Relaxed structures from a DFT study of these cases:
- B on C's site with added H near the interface of SiO2 on the polar faces of 4H-SiC
- B on C's site near the interface of SiO2 on the polar faces of 4H-SiC

They can include metastable forms and reference structures, such as a clean host or a free molecule. Learned potentials proposed many of the starting structures, and made any amorphous part.

A periodic cell (BC90H9O63Si120, charge +3, net moment 1 μB), relaxed in r2SCAN:
283
Lattice="11.0972 0 0 -0.4268 11.089 0 -0.8096 0.6209 25.9901" pbc="T T T"
C 4.054 4.634 0.488
C 4.926 1.634 0.628
C 3.176 7.626 0.602
C 10.855 0.107 0.737
C 7.963 1.037 0.702
C 1.885 2.382 0.735
C 0.953 5.281 0.68
C 6.171 6.857 0.677
C 8.287 9.024 0.679
C 2.32 10.562 0.731
C 10.009 3.039 0.755
C 7.026 3.883 0.75
C 9.201 6.041 0.759
C 0.193 8.289 0.776
C 5.305 9.814 0.758
Si 3.623 2.9 1.213
Si 2.762 5.871 1.153
Si 7.03 10.322 1.242
Si 6.586 2.17 1.322
Si 5.734 5.132 1.273
Si 7.849 7.343 1.34
Si 4.881 8.089 1.31
Si 1.906 8.829 1.32
Si 4.031 11.045 1.336
Si 1.458 0.659 1.353
Si 0.59 3.562 1.365
Si 8.732 4.298 1.364
Si -0.218 6.617 1.432
Si 9.984 9.507 1.358
Si 9.633 1.355 1.471
C 3.619 2.898 3.143
C 2.747 5.845 3.104
C 1.47 0.668 3.238
C 6.599 2.148 3.211
C 0.617 3.608 3.24
C 8.737 4.357 3.236
C 5.73 5.11 3.175
C 7.884 7.314 3.216
C 4.882 8.068 3.195
C 1.907 8.806 3.211
C 10.006 9.52 3.241
C 7.04 10.307 3.167
C 4.037 11.033 3.22
C 9.606 1.384 3.308
C -0.221 6.571 3.269
Si 6.173 0.426 3.835
Si 3.185 1.178 3.831
Si 5.31 3.386 3.816
Si 2.339 4.127 3.796
Si 7.437 5.591 3.837
Si 4.45 6.341 3.805
Si 1.503 7.079 3.837
Si 6.591 8.573 3.819
Si 3.608 9.305 3.841
Si 0.212 1.893 3.901
Si 8.303 2.631 3.862
Si 10.444 4.841 3.872
Si 9.582 7.812 3.879
Si 0.623 10.03 3.863
Si 8.727 10.751 3.88
C 6.175 0.415 5.73
C 3.186 1.172 5.738
C 8.311 2.634 5.742
C 5.317 3.381 5.72
C 2.339 4.131 5.711
C 7.444 5.595 5.732
C 4.454 6.341 5.715
C 1.494 7.074 5.734
C 6.592 8.563 5.721
C 3.608 9.296 5.736
C 0.206 1.897 5.781
C 10.446 4.851 5.753
C 9.587 7.807 5.76
C 0.625 10.03 5.763
C 8.727 10.754 5.766
Si 6.603 2.14 6.331
Si 3.61 2.899 6.346
Si 5.732 5.109 6.347
Si 4.038 11.015 6.35
Si 1.487 0.668 6.39
Si 9.586 1.395 6.37
Si 0.641 3.628 6.367
Si 8.733 4.361 6.357
Si 2.764 5.844 6.369
Si -0.213 6.577 6.362
Si 7.867 7.326 6.353
Si 4.886 8.065 6.358
Si 1.91 8.797 6.375
Si 10.015 9.532 6.39
Si 7.018 10.276 6.38
C 6.619 2.143 8.214
C 8.738 4.363 8.241
C 5.727 5.115 8.24
C -0.21 6.583 8.243
C 7.863 7.335 8.233
C 4.037 11.02 8.243
C 1.485 0.671 8.291
C 9.585 1.394 8.25
C 3.605 2.906 8.25
C 0.647 3.631 8.255
C 2.758 5.845 8.275
C 4.885 8.068 8.262
C 1.908 8.795 8.274
C 10.012 9.537 8.279
C 7.014 10.281 8.28
Si 4.919 1.683 8.788
Si 7.005 3.867 8.83
Si 9.166 6.118 8.826
Si 7.888 0.913 8.905
Si 1.915 2.401 8.922
Si 10.042 3.107 8.851
Si 4.035 4.614 8.919
Si 1.055 5.348 8.914
Si 6.167 6.835 8.888
Si 3.191 7.566 8.919
Si 0.198 8.299 8.903
Si 8.298 9.046 8.903
Si 5.309 9.789 8.915
Si 2.334 10.512 8.91
Si -0.659 11.264 8.909
H 4.236 0.902 10.205
C 10.049 3.097 10.721
C 6.99 3.861 10.685
C 9.155 6.129 10.678
C 7.895 0.916 10.818
C 1.889 2.413 10.835
C 4.026 4.629 10.833
C 1.044 5.346 10.829
C 6.16 6.835 10.788
C 3.183 7.571 10.83
C 0.176 8.29 10.796
C 8.284 9.05 10.8
C 5.301 9.784 10.835
C 2.305 10.492 10.821
C -0.673 11.273 10.803
B 4.847 1.661 10.887
Si 8.723 4.38 11.121
Si 1.456 0.676 11.439
Si 5.762 5.105 11.414
Si -0.277 6.569 11.423
Si 7.869 7.31 11.409
Si 9.997 9.547 11.418
Si 9.589 1.433 11.481
Si 6.658 2.181 11.478
Si 0.578 3.642 11.493
Si 2.738 5.864 11.492
Si 4.885 8.055 11.494
Si 1.86 8.784 11.45
Si 7.009 10.288 11.464
Si 3.519 2.98 11.597
Si 3.972 10.896 11.618
C 8.737 4.332 12.844
C 1.469 0.68 13.287
C 5.81 5.08 13.285
C -0.297 6.534 13.32
C 7.892 7.27 13.299
C 1.863 8.791 13.32
C 10.007 9.56 13.282
C 7.01 10.281 13.344
C 9.575 1.451 13.447
C 6.614 2.177 13.404
C 0.553 3.628 13.429
C 2.77 5.862 13.389
C 4.909 8.053 13.429
C 3.558 2.942 13.522
C 4 10.956 13.487
Si 7.627 5.443 13.83
Si 8.347 2.886 13.924
Si 10.179 4.801 13.891
Si 1.399 7.076 13.945
Si 9.581 7.821 13.883
Si 0.602 10.048 13.925
Si 6.165 0.426 14.011
Si 3.142 1.153 14.02
Si 0.212 1.876 14.033
Si 5.343 3.422 14.007
Si 4.544 6.299 13.965
Si 6.652 8.529 13.997
Si 8.717 10.777 13.963
Si 2.214 4.215 14.11
Si 3.533 9.192 14.104
C 8.704 4.418 15.176
H 1.237 7.144 15.391
O 9.524 7.954 15.506
O 6.055 0.442 15.613
O 2.936 1.037 15.639
O 5.524 3.634 15.624
O 4.782 6.156 15.581
O 6.979 8.567 15.618
O 0.654 10.224 15.561
O 8.723 10.522 15.586
O 0.419 1.67 15.679
O 1.925 4.505 15.702
O 3.292 8.903 15.694
Si 8.474 9.015 16.176
Si 1.51 0.552 16.275
H 8.681 4.461 16.262
Si 5.168 4.911 16.57
O 2.414 6.739 17.143
Si 6.221 0.746 17.188
H 10.418 1.821 17.169
Si 2.363 5.125 17.156
Si 3.058 8.23 17.179
O 7.453 1.779 17.32
O 3.846 4.542 17.413
O 6.249 5.291 17.694
O 8.742 8.969 17.736
O 4.883 1.456 17.775
O 4.532 8.165 17.813
O 6.072 10.392 17.881
O 1.207 11.513 17.864
O 10.009 1.536 17.995
O 2.072 9.113 18.101
Si 8.593 2.164 18.406
O 1.472 4.557 18.371
O 8.708 3.788 18.511
O 8.942 6.49 18.709
Si 5.566 9.059 18.666
Si 8.378 7.989 18.973
Si 1.458 10.331 18.981
O 6.766 8.06 19.072
Si 4.551 2.211 19.179
O 2.985 2.586 19.303
Si 5.876 5.042 19.3
O 5.478 3.485 19.439
Si 8.699 5.083 19.491
Si 1.871 3.675 19.692
O 0.033 10.025 19.657
O 8.125 1.467 19.79
H 4.822 5.933 19.773
O 4.825 9.549 19.998
O 0.522 2.967 20.244
O 7.232 5.232 20.163
O 2.48 10.673 20.207
O 4.962 1.155 20.322
O 9.028 8.593 20.309
O 9.81 4.872 20.639
Si 4.037 10.76 20.693
Si 10.067 9.712 20.829
O 2.426 4.636 20.905
Si 8.646 1.181 21.286
Si -0.533 3.604 21.31
O 9.235 11.007 21.326
O 9.486 2.496 21.748
O 1.054 6.714 21.744
O -0.235 9.058 22.086
O 7.337 0.933 22.229
Si 1.633 5.257 22.176
O 4.5 10.653 22.246
O 0.379 4.246 22.52
Si 0.197 7.661 22.732
Si 5.61 11.512 23.064
O 9.959 6.813 23.174
O 2.506 5.527 23.521
O 5.222 1.556 23.851
O 1.134 7.926 24.041
O 8.815 4.463 24.085
O 4.108 3.704 24.208
O 9.771 2.03 24.303
O 5.085 5.984 24.3
O 3.947 8.184 24.252
O 6.708 8.221 24.271
O 2.406 10.123 24.319
O 8.714 10.366 24.315
O 6.151 10.632 24.305
O 0.002 11.224 24.311
O 2.606 1.597 24.352
Si 9.582 5.873 24.407
Si 3.675 5.18 24.578
Si 4.065 2.207 24.725
Si 2.447 8.564 24.729
Si 5.33 7.509 24.787
Si 7.321 9.664 24.805
Si 1.502 11.32 24.869
Si 9.637 11.617 24.852
Si 8.793 3.111 25.012
O 7.442 2.13 25.307
O -0.117 5.72 25.279
O 8.578 6.771 25.351
H 0.992 3.016 25.629
H 6.247 4.49 25.645
H -0.638 8.858 25.671
H 4.463 10.445 25.656

A periodic cell (BC90H9O63Si120, charge +4), relaxed in r2SCAN:
283
Lattice="11.0972 0 0 -0.4268 11.089 0 -0.8096 0.6209 25.9901" pbc="T T T"
C 4.056 4.627 0.487
C 4.929 1.628 0.626
C 3.179 7.621 0.597
C 10.86 0.102 0.731
C 7.972 1.034 0.688
C 1.889 2.379 0.734
C 10.012 3.033 0.749
C 7.027 3.875 0.746
C 0.954 5.27 0.665
C 9.214 6.033 0.744
C 6.176 6.85 0.673
C 8.291 9.02 0.673
C 2.324 10.559 0.727
C 0.199 8.285 0.768
C 5.308 9.809 0.752
Si 3.625 2.899 1.216
Si 2.764 5.871 1.155
Si 7.028 10.32 1.238
Si 6.581 2.167 1.322
Si 5.733 5.128 1.274
Si 7.845 7.348 1.341
Si 4.881 8.086 1.308
Si 1.91 8.829 1.317
Si 4.03 11.042 1.336
Si 1.461 0.656 1.353
Si 0.589 3.558 1.369
Si 8.731 4.294 1.362
Si -0.219 6.623 1.434
Si 9.984 9.506 1.357
Si 9.637 1.352 1.471
C 3.625 2.89 3.148
C 2.749 5.836 3.106
C 1.476 0.663 3.238
C 6.606 2.138 3.209
C 0.623 3.604 3.243
C 8.741 4.352 3.231
C 5.733 5.101 3.175
C 7.891 7.306 3.211
C 4.887 8.059 3.191
C 1.91 8.8 3.206
C 10.011 9.514 3.238
C 7.046 10.301 3.162
C 4.042 11.024 3.219
C 9.612 1.379 3.305
C -0.216 6.565 3.264
Si 6.176 0.418 3.837
Si 3.19 1.171 3.836
Si 5.314 3.379 3.821
Si 2.345 4.119 3.807
Si 7.44 5.585 3.84
Si 4.452 6.334 3.808
Si 1.506 7.077 3.84
Si 6.592 8.569 3.82
Si 3.61 9.297 3.842
Si 0.217 1.888 3.904
Si 8.309 2.626 3.863
Si 10.445 4.838 3.874
Si 9.584 7.811 3.883
Si 0.627 10.026 3.866
Si 8.732 10.747 3.881
C 6.182 0.405 5.729
C 3.195 1.16 5.748
C 8.317 2.629 5.739
C 5.327 3.37 5.729
C 2.352 4.115 5.732
C 7.447 5.589 5.731
C 4.457 6.332 5.712
C 1.494 7.069 5.731
C 6.596 8.556 5.718
C 3.611 9.283 5.73
C 0.211 1.894 5.78
C 10.447 4.848 5.752
C 9.59 7.803 5.759
C 0.629 10.026 5.761
C 8.733 10.75 5.763
Si 6.615 2.127 6.332
Si 3.633 2.875 6.349
Si 5.737 5.105 6.35
Si 4.049 10.997 6.345
Si 1.488 0.662 6.394
Si 9.592 1.391 6.371
Si 0.638 3.626 6.37
Si 8.734 4.357 6.361
Si 2.764 5.844 6.37
Si -0.213 6.574 6.366
Si 7.871 7.32 6.357
Si 4.89 8.053 6.356
Si 1.912 8.792 6.38
Si 10.019 9.528 6.393
Si 7.027 10.268 6.383
C 9.596 1.392 8.249
C 6.639 2.124 8.206
C 8.725 4.359 8.241
C 5.725 5.108 8.239
C -0.214 6.585 8.243
C 7.865 7.33 8.233
C 4.041 10.961 8.231
C 1.486 0.674 8.289
C 3.524 2.977 8.268
C 0.618 3.645 8.254
C 2.741 5.873 8.271
C 4.889 8.044 8.255
C 1.905 8.804 8.272
C 10.016 9.535 8.278
C 7.023 10.272 8.28
Si 6.998 3.859 8.844
Si 9.164 6.117 8.832
Si 7.917 0.901 8.914
Si 5.108 1.431 8.923
Si 1.835 2.409 8.931
Si 10.023 3.111 8.858
Si 4.024 4.696 8.923
Si 1.044 5.358 8.921
Si 6.175 6.828 8.894
Si 3.185 7.583 8.923
Si 0.198 8.302 8.908
Si 8.305 9.041 8.909
Si 5.328 9.74 8.921
Si 2.331 10.518 8.923
Si -0.657 11.259 8.913
H 3.973 2.593 9.242
C 10.055 3.101 10.725
C 7.008 3.879 10.694
C 9.164 6.137 10.682
C 7.882 0.928 10.825
C 1.904 2.415 10.835
C 4.037 4.63 10.83
C 1.048 5.351 10.831
C 6.166 6.839 10.79
C 3.187 7.574 10.83
C 0.18 8.296 10.797
C 8.288 9.055 10.802
C 5.307 9.771 10.825
C 2.297 10.497 10.808
C -0.677 11.279 10.804
B 4.892 1.628 10.861
Si 8.741 4.393 11.133
Si 1.46 0.678 11.441
Si 5.772 5.114 11.424
Si -0.27 6.577 11.428
Si 7.876 7.315 11.415
Si 10 9.55 11.423
Si 9.59 1.443 11.495
Si 6.659 2.234 11.524
Si 0.589 3.65 11.502
Si 2.742 5.867 11.497
Si 4.888 8.057 11.501
Si 1.865 8.791 11.452
Si 7.006 10.291 11.468
Si 3.967 10.945 11.547
Si 3.558 2.966 11.608
C 8.747 4.337 12.854
C 1.475 0.682 13.284
C 5.82 5.085 13.293
C -0.289 6.541 13.322
C 7.9 7.276 13.302
C 1.869 8.796 13.317
C 10.012 9.565 13.283
C 7.014 10.286 13.344
C 6.635 2.187 13.435
C 0.564 3.633 13.431
C 2.78 5.865 13.389
C 4.916 8.057 13.427
C 4.006 10.959 13.448
C 9.583 1.457 13.452
C 3.576 2.938 13.52
Si 7.638 5.452 13.841
Si 8.364 2.898 13.948
Si 10.191 4.813 13.899
Si 1.407 7.084 13.947
Si 9.588 7.828 13.888
Si 0.607 10.052 13.926
Si 6.161 0.426 14.008
Si 3.156 1.143 14.014
Si 0.224 1.881 14.037
Si 5.356 3.429 14.028
Si 4.551 6.307 13.972
Si 6.657 8.534 14.001
Si 8.721 10.781 13.968
Si 2.225 4.218 14.114
Si 3.541 9.206 14.092
C 8.723 4.434 15.189
H 1.245 7.149 15.392
O 9.53 7.96 15.509
O 6.038 0.434 15.609
O 2.948 1.031 15.631
O 5.526 3.648 15.64
O 4.79 6.168 15.585
O 6.985 8.57 15.619
O 0.658 10.229 15.56
O 8.726 10.526 15.588
O 0.434 1.678 15.678
O 1.939 4.506 15.703
O 3.3 8.913 15.684
Si 8.478 9.019 16.182
Si 1.522 0.555 16.274
H 8.703 4.482 16.274
Si 5.172 4.929 16.585
O 2.413 6.749 17.133
Si 6.222 0.742 17.183
H 10.436 1.836 17.188
Si 2.367 5.136 17.16
Si 3.063 8.239 17.17
O 7.458 1.774 17.305
O 3.849 4.56 17.425
O 6.254 5.307 17.706
O 8.745 8.972 17.74
O 4.89 1.454 17.779
O 4.535 8.168 17.807
O 1.641 0.434 17.863
O 6.08 10.39 17.876
O 10.012 1.537 18.001
O 2.077 9.123 18.091
Si 8.591 2.164 18.398
O 1.473 4.564 18.372
O 8.704 3.788 18.505
O 8.943 6.49 18.706
Si 5.57 9.059 18.662
Si 8.379 7.988 18.974
Si 1.461 10.335 18.975
O 6.768 8.06 19.074
Si 4.558 2.215 19.179
O 2.991 2.59 19.297
Si 5.881 5.046 19.312
O 5.485 3.488 19.438
Si 8.701 5.083 19.486
O 0.034 10.028 19.648
Si 1.875 3.675 19.687
O 8.12 1.469 19.784
H 4.826 5.934 19.792
O 4.829 9.554 19.993
O 0.53 2.965 20.244
O 7.239 5.232 20.171
O 2.479 10.674 20.206
O 4.961 1.161 20.33
O 9.032 8.589 20.311
O 9.816 4.871 20.631
Si 4.036 10.762 20.686
Si 10.068 9.715 20.819
O 2.429 4.633 20.907
Si 8.647 1.182 21.275
Si -0.531 3.602 21.301
O 9.235 11.007 21.323
O 9.487 2.496 21.746
O 1.061 6.716 21.742
O -0.23 9.066 22.081
O 7.342 0.933 22.23
Si 1.63 5.254 22.169
O 4.497 10.65 22.243
O 0.373 4.25 22.52
Si 0.201 7.669 22.717
Si 5.612 11.506 23.051
O 9.961 6.819 23.165
O 2.499 5.522 23.525
O 5.23 1.544 23.861
O 1.132 7.93 24.037
O 8.814 4.461 24.082
O 4.116 3.7 24.209
O 3.953 8.18 24.25
O 9.769 2.021 24.3
O 5.088 5.976 24.301
O 6.719 8.207 24.274
O 2.418 10.122 24.321
O 8.721 10.355 24.314
O 6.153 10.622 24.297
O 0.007 11.216 24.308
O 2.605 1.599 24.352
Si 9.584 5.871 24.385
Si 3.675 5.174 24.567
Si 4.068 2.202 24.716
Si 2.45 8.56 24.716
Si 5.333 7.503 24.777
Si 7.324 9.658 24.792
Si 9.642 11.608 24.841
Si 1.508 11.318 24.859
Si 8.797 3.107 25.002
O 7.442 2.124 25.308
O -0.121 5.734 25.279
O 8.587 6.766 25.348
H 0.997 3.017 25.628
H 6.245 4.481 25.64
H 4.465 10.441 25.649
H -0.634 8.853 25.663

A periodic cell (BC90H9O63Si120, charge +4), relaxed in r2SCAN:
283
Lattice="11.0972 0 0 -0.4268 11.089 0 -0.8096 0.6209 25.9901" pbc="T T T"
C 4.052 4.633 0.483
C 4.925 1.634 0.623
C 3.176 7.628 0.595
C 10.855 0.106 0.73
C 7.968 1.039 0.686
C 1.884 2.384 0.728
C 10.006 3.038 0.746
C 7.023 3.881 0.744
C 0.95 5.275 0.662
C 9.21 6.037 0.743
C 6.173 6.857 0.671
C 8.288 9.025 0.674
C 2.32 10.564 0.724
C 0.196 8.291 0.769
C 5.304 9.815 0.751
Si 3.62 2.904 1.212
Si 2.761 5.878 1.153
Si 7.023 10.326 1.24
Si 6.576 2.173 1.321
Si 5.729 5.135 1.273
Si 7.841 7.353 1.341
Si 4.877 8.093 1.308
Si 1.907 8.835 1.318
Si 4.027 11.048 1.335
Si 1.456 0.661 1.351
Si 0.583 3.562 1.365
Si 8.726 4.299 1.362
Si -0.222 6.629 1.434
Si 9.98 9.512 1.358
Si 9.632 1.358 1.471
C 3.62 2.897 3.14
C 2.746 5.843 3.099
C 1.471 0.667 3.233
C 6.602 2.144 3.206
C 0.617 3.608 3.236
C 8.737 4.356 3.231
C 5.73 5.109 3.171
C 7.887 7.312 3.211
C 4.883 8.067 3.191
C 1.908 8.806 3.207
C 10.008 9.519 3.238
C 7.042 10.307 3.162
C 4.038 11.031 3.216
C 9.607 1.384 3.304
C -0.218 6.569 3.264
Si 6.17 0.426 3.838
Si 3.184 1.179 3.833
Si 5.308 3.387 3.817
Si 2.338 4.128 3.798
Si 7.436 5.59 3.841
Si 4.449 6.342 3.808
Si 1.505 7.082 3.841
Si 6.588 8.575 3.821
Si 3.607 9.307 3.845
Si 0.213 1.893 3.903
Si 8.303 2.631 3.864
Si 10.443 4.841 3.874
Si 9.581 7.815 3.884
Si 0.624 10.032 3.866
Si 8.727 10.752 3.883
C 6.176 0.414 5.729
C 3.187 1.171 5.735
C 8.312 2.634 5.74
C 5.318 3.38 5.717
C 2.34 4.13 5.708
C 7.445 5.594 5.731
C 4.455 6.34 5.712
C 1.494 7.073 5.733
C 6.593 8.562 5.719
C 3.609 9.294 5.734
C 0.208 1.897 5.779
C 10.446 4.851 5.751
C 9.588 7.806 5.759
C 0.626 10.03 5.762
C 8.729 10.753 5.764
Si 6.605 2.14 6.334
Si 3.61 2.897 6.347
Si 5.733 5.108 6.349
Si 1.489 0.666 6.393
Si 9.588 1.395 6.373
Si 0.643 3.628 6.37
Si 8.735 4.361 6.36
Si 2.764 5.841 6.371
Si -0.212 6.576 6.366
Si 7.868 7.324 6.356
Si 4.886 8.063 6.361
Si 1.911 8.795 6.38
Si 10.017 9.531 6.393
Si 7.02 10.275 6.383
Si 4.039 11.014 6.353
C 6.622 2.141 8.213
C 3.608 2.904 8.249
C 8.74 4.362 8.241
C 5.729 5.114 8.239
C -0.208 6.581 8.243
C 7.864 7.334 8.233
C 4.039 11.018 8.243
C 1.487 0.669 8.291
C 9.586 1.393 8.25
C 0.649 3.629 8.255
C 2.76 5.843 8.275
C 4.886 8.066 8.261
C 1.909 8.793 8.274
C 10.014 9.536 8.279
C 7.015 10.28 8.279
Si 4.921 1.682 8.789
Si 7.007 3.866 8.831
Si 9.167 6.117 8.828
Si 7.889 0.912 8.906
Si 1.917 2.4 8.922
Si 10.043 3.106 8.853
Si 4.037 4.612 8.919
Si 1.056 5.346 8.916
Si 6.167 6.834 8.89
Si 3.192 7.564 8.92
Si 0.199 8.298 8.905
Si 8.299 9.045 8.905
Si 5.31 9.788 8.916
Si 2.334 10.511 8.911
Si -0.658 11.263 8.91
H 4.233 0.891 10.216
C 10.052 3.095 10.723
C 6.991 3.861 10.686
C 9.157 6.129 10.679
C 7.894 0.916 10.819
C 1.894 2.411 10.834
C 4.029 4.626 10.833
C 1.046 5.344 10.829
C 6.161 6.836 10.788
C 3.184 7.569 10.831
C 0.176 8.288 10.797
C 8.284 9.05 10.801
C 5.301 9.786 10.835
C 2.304 10.489 10.821
C -0.674 11.273 10.803
B 4.849 1.661 10.881
Si 8.725 4.382 11.124
Si 1.454 0.674 11.442
Si 5.763 5.106 11.418
Si -0.277 6.568 11.426
Si 7.87 7.311 11.412
Si 9.996 9.546 11.421
Si 9.59 1.433 11.486
Si 6.661 2.185 11.485
Si 0.579 3.643 11.498
Si 2.738 5.864 11.496
Si 4.885 8.054 11.498
Si 1.859 8.782 11.454
Si 7.01 10.288 11.468
Si 3.518 2.983 11.604
Si 3.968 10.891 11.622
C 8.741 4.328 12.846
C 1.47 0.678 13.288
C 5.813 5.079 13.286
C -0.296 6.532 13.322
C 7.895 7.268 13.3
C 1.864 8.789 13.321
C 10.008 9.558 13.283
C 7.011 10.28 13.346
C 9.576 1.45 13.448
C 6.615 2.176 13.406
C 0.556 3.627 13.43
C 2.773 5.861 13.391
C 4.911 8.052 13.43
C 3.561 2.941 13.522
C 4.001 10.955 13.487
Si 7.628 5.443 13.835
Si 8.349 2.886 13.93
Si 10.18 4.801 13.897
Si 9.582 7.821 13.889
Si 0.602 10.048 13.93
Si 6.165 0.424 14.016
Si 3.142 1.152 14.025
Si 0.213 1.875 14.038
Si 5.345 3.423 14.015
Si 4.545 6.299 13.971
Si 1.399 7.076 13.951
Si 6.653 8.528 14.002
Si 8.717 10.776 13.969
Si 2.213 4.216 14.118
Si 3.532 9.19 14.109
C 8.704 4.419 15.18
H 1.237 7.143 15.396
O 9.525 7.954 15.509
O 6.05 0.441 15.615
O 2.937 1.036 15.641
O 5.527 3.636 15.628
O 4.785 6.157 15.583
O 6.981 8.566 15.62
O 0.655 10.225 15.563
O 8.724 10.521 15.588
O 0.421 1.671 15.68
O 1.921 4.507 15.705
O 3.291 8.901 15.696
Si 8.475 9.015 16.183
Si 1.511 0.552 16.28
H 8.681 4.463 16.266
Si 5.168 4.913 16.577
O 2.412 6.739 17.143
Si 6.222 0.744 17.192
H 10.429 1.835 17.189
Si 2.361 5.126 17.162
Si 3.057 8.229 17.184
O 7.454 1.778 17.315
O 3.843 4.541 17.413
O 6.248 5.293 17.7
O 8.742 8.97 17.741
O 4.885 1.453 17.781
O 4.532 8.163 17.814
O 1.634 0.428 17.868
O 6.075 10.389 17.881
O 10.009 1.535 18.004
O 2.071 9.116 18.1
Si 8.59 2.167 18.404
O 1.469 4.556 18.375
O 8.707 3.79 18.507
O 8.942 6.492 18.709
Si 5.567 9.057 18.668
Si 8.377 7.988 18.977
Si 1.455 10.331 18.982
O 6.766 8.058 19.076
Si 4.552 2.211 19.183
O 2.985 2.584 19.304
Si 5.876 5.042 19.307
O 5.478 3.486 19.442
Si 8.698 5.084 19.489
Si 1.87 3.671 19.693
O 0.028 10.027 19.652
O 8.117 1.473 19.789
H 4.821 5.933 19.781
O 4.824 9.55 19.998
O 7.234 5.231 20.167
O 2.475 10.671 20.211
O 4.959 1.157 20.331
O 0.523 2.964 20.25
O 9.026 8.592 20.315
O 9.81 4.873 20.636
Si 4.033 10.759 20.691
Si 10.063 9.717 20.824
O 2.424 4.632 20.909
Si 8.643 1.185 21.281
Si -0.536 3.604 21.306
O 9.232 11.01 21.327
O 1.057 6.718 21.741
O 9.482 2.499 21.752
O -0.234 9.068 22.085
O 7.338 0.934 22.233
Si 1.627 5.257 22.171
O 4.494 10.649 22.247
O 0.37 4.253 22.523
Si 0.198 7.67 22.719
Si 5.608 11.508 23.054
O 9.957 6.822 23.164
O 2.497 5.528 23.524
O 5.225 1.549 23.858
O 1.13 7.932 24.037
O 8.809 4.464 24.08
O 4.114 3.705 24.206
O 3.95 8.186 24.248
O 2.602 1.604 24.349
O 9.763 2.025 24.299
O 5.085 5.982 24.299
O 6.716 8.212 24.273
O 2.412 10.127 24.317
O 8.717 10.359 24.313
O 6.149 10.627 24.301
O 0.003 11.222 24.306
Si 9.579 5.874 24.384
Si 3.674 5.18 24.566
Si 4.064 2.207 24.715
Si 2.447 8.566 24.715
Si 5.33 7.508 24.776
Si 7.321 9.663 24.793
Si 9.638 11.612 24.84
Si 1.504 11.323 24.858
Si 8.791 3.111 25.001
O 7.436 2.128 25.305
O -0.125 5.739 25.276
O 8.584 6.77 25.348
H 0.991 3.02 25.622
H 6.243 4.487 25.639
H 4.463 10.445 25.648
H -0.636 8.858 25.664
